B3LYP-D4/C-PCM with 12 explicit outer waters gives [Ge(H2O)4]2+ in water (SS-4 geometry, singlet spin state) a mean bond length from Ge to water of 2.159 Å, a number of hydrogen bonds donated to the outer waters of 8 and a number of hydrogen bonds accepted from the outer waters of 2.